Ga₃AlO₆ (space group R3), neutral gallium monovacancy (V_Ga) (site 2 of 3), 40-atom cell, from the pure elements
functional: PBEsol
formation enthalpy: 9.2 eV

(112̄0)-oriented WC-type NbN surface (space group P6̄m2), 5.8 Å film
functional: LDA
average nearest-neighbour interatomic distance: 2.091 Å
film thickness measured between the outermost atomic centers: 4.175 Å
separation of the closest pair of atoms: 2.032 Å